DFT results

Ga$_3$AlSe$_2$S$_2$ (space group No. 156), neutral Al vacancy defect (VAl), relative to the pure elements, supercell of 32 atoms / r²SCAN+D3(BJ) / formation energy E$_f$: 3.35 eV
MoCo$_2$Al (space group No. 123), neutral Mo vacancy defect (VMo), relative to the pure elements, supercell of 32 atoms / r²SCAN+rVV10 / formation energy E$_f$: 3.46 eV
Ge$_4$SeTe$_3$ (space group No. 6), neutral Te vacancy defect (VTe) (site 2 of 2), relative to the pure elements, supercell of 32 atoms / PET-OMat-S (machine-learned potential) / formation energy E$_f$: 1.98 eV
gallium(II) sulfide (space group No. 58), neutral S vacancy defect (VS), supercell size: 64 atoms, chemical potential limit: S-rich / r²SCAN+rVV10 (remark: doubtful: it relaxed to a cell whose proportions differ from the given one's by over 8%) / formation energy E$_f$: 3.07 eV
EuAgP (space group No. 194), neutral P vacancy defect (VP), relative to the pure elements, supercell of 24 atoms / DFT-HSE06 (remark: doubtful: it includes the strain energy of another functional's geometry) / formation energy E$_f$: 3.16 eV
Mo$_2$Ge$_3$ (space group No. 12), neutral interstitial Mo (Mo$_\text{i}$), supercell size: 30 atoms, chemical potential limit: Mo-rich / DFT-PBEsol / formation energy E$_f$: 0.18 eV
Pt$_5$Se$_9$Te (space group No. 156), neutral Se-on-Pt antisite (SePt) (site 3 of 5), relative to the pure elements, supercell of 60 atoms / PET-MAD-S 1.6 (machine-learned potential) (remark: doubtful: it includes the strain energy of another functional's geometry) / formation energy E$_f$: 2.29 eV
Hf10Ge7 (space group P-31m), neutral Hf vacancy (site 2 of 3), 34-atom cell, Ge-rich / DFT-HSE06 (remark: doubtful: it includes the strain energy of another functional's geometry) / formation energy E$_f$: 0.90 eV
Zr$_3$V$_2$Ge$_3$ (space group No. 193), neutral interstitial Zr (Zr$_\text{i}$), relative to the pure elements, supercell of 32 atoms / rMS-RPBEl (remark: doubtful: it includes the strain energy of another functional's geometry) / formation energy E$_f$: 3.75 eV
MgHgZn$_2$Te$_4$ (space group No. 160), neutral Zn vacancy defect (VZn) (site 2 of 2), relative to the pure elements, supercell of 32 atoms / MS0 (remark: doubtful: it includes the strain energy of another functional's geometry) / formation energy E$_f$: 2.34 eV
HfTi$_5$C$_3$N$_3$ (space group No. 99), neutral C-on-N antisite (CN) (site 3 of 3), relative to the pure elements, supercell of 48 atoms / DFT-r2SCAN / formation energy E$_f$: 1.57 eV
Ti$_2$Cl$_3$I$_3$ (space group No. 38), neutral interstitial Xe atom (Xe$_\text{i}$), relative to the pure elements, supercell of 32 atoms / rVV10 / formation energy E$_f$: 1.70 eV
LaYSc6 (space group P-6m2), neutral Y interstitial, 24-atom cell, from the pure elements / MS0 (remark: doubtful: it includes the strain energy of another functional's geometry) / formation energy E$_f$: 1.67 eV
InGa$_2$P$_3$ (space group No. 3), neutral interstitial O atom (O$_\text{i}$), relative to the pure elements, supercell of 24 atoms / r²SCAN+rVV10 / formation energy E$_f$: -1.46 eV
AgIn$_4$AlSe$_8$ (space group No. 111), neutral Se vacancy defect (VSe) (next to 1 Al and 2 In), relative to the pure elements, supercell of 28 atoms / DFT (LDA) (remark: doubtful: it includes the strain energy of another functional's geometry) / formation energy E$_f$: 2.28 eV
MoNiB$_2$ (space group No. 62), neutral Ni-on-Mo antisite (NiMo), relative to the pure elements, supercell of 32 atoms / DFT-HSE06 (remark: doubtful: it includes the strain energy of another functional's geometry) / formation energy E$_f$: 2.23 eV
TaW$_5$Mo$_6$ (space group No. 71), neutral W-on-Mo antisite (WMo) (next to 2 Ta and 6 W), relative to the pure elements, supercell of 24 atoms / rMS-RPBEl (remark: doubtful: it includes the strain energy of another functional's geometry) / formation energy E$_f$: 0.07 eV
Mg5Rh2Pt (space group Pbam), neutral Rh-on-Pt antisite, 32-atom cell, from the pure elements / DFT (LDA) (remark: doubtful: it includes the strain energy of another functional's geometry) / formation energy E$_f$: 0.84 eV
Ti2Co2Cu2GaAl (space group P-4m2), neutral Ga-on-Cu antisite, 32-atom cell, from the pure elements / PET-OMat-S (machine-learned potential) / formation energy E$_f$: 0.00 eV
Zr3Pd2Zn7 (space group C2/m), neutral Zr vacancy (20-fold site), 36-atom cell, from the pure elements / DFT-r2SCAN / formation energy E$_f$: 3.64 eV
SrPb$_2$O$_2$Cl$_2$ (space group No. 12), neutral interstitial Li atom (Li$_\text{i}$), relative to the pure elements, supercell of 28 atoms / rev-vdW-DF2 (remark: doubtful: it includes the strain energy of another functional's geometry) / formation energy E$_f$: -0.33 eV
HfCo5 (space group F-43m), neutral Co-on-Hf antisite, 24-atom cell, Co-rich / DFT-PBEsol / formation energy E$_f$: 1.58 eV
MgPb$_6$S$_7$ (space group No. 2), neutral S vacancy defect (VS) (site 2 of 4), relative to the pure elements, supercell of 28 atoms / MACE-MPA-0 (machine-learned potential) / formation energy E$_f$: 1.91 eV
Ge$_5$Si$_7$C$_4$ (space group No. 1), neutral Ge vacancy defect (VGe) (site 4 of 5), relative to the pure elements, supercell of 32 atoms / DFT-r2SCAN (remark: doubtful: a label or description may not fit the structure that was computed) / formation energy E$_f$: 0.30 eV
B2 CaPd, neutral interstitial B atom (B$_\text{i}$), supercell size: 32 atoms, chemical potential limit: Ca-rich / DFT-HSE06 (remark: doubtful: it includes the strain energy of another functional's geometry) / formation energy E$_f$: 1.78 eV
Fe3Co2Ga3 (space group R3m), neutral Co-on-Ga antisite (site 3 of 3), 48-atom cell, from the pure elements / DFT-r2SCAN (remark: doubtful: the cells may be in different spin or electronic states, so their differences needn't come from the stated change) / formation energy E$_f$: 0.91 eV
MoMnIr$_2$ (space group No. 123), neutral Mo-on-Mn antisite (MoMn), relative to the pure elements, supercell of 32 atoms / DFT-PBEsol / formation energy E$_f$: 0.16 eV
Ge$_4$Si$_{11}$C (space group No. 8), neutral C-on-Si antisite (CSi) (site 11 of 11), relative to the pure elements, supercell of 32 atoms / DFT-r2SCAN (remark: doubtful: it includes the strain energy of another functional's geometry) / formation energy E$_f$: 1.17 eV
InGaTe3 (space group P1), neutral In vacancy, 30-atom cell, from the pure elements / DFT (LDA) (remark: doubtful: it includes the strain energy of another functional's geometry) / formation energy E$_f$: 1.80 eV
BaYIn$_2$ (space group No. 123), neutral In vacancy defect (VIn), relative to the pure elements, supercell of 32 atoms / DFT-r2SCAN / formation energy E$_f$: 1.41 eV
HfTi5Nb2N8 (space group I4/mmm), neutral N interstitial, 32-atom cell, from the pure elements / DFT-HSE06 (remark: doubtful: it includes the strain energy of another functional's geometry) / formation energy E$_f$: 3.32 eV
Ca2Ni2GaC (space group Immm), neutral Ca interstitial, 24-atom cell, from the pure elements / DFT-PBEsol / formation energy E$_f$: 2.08 eV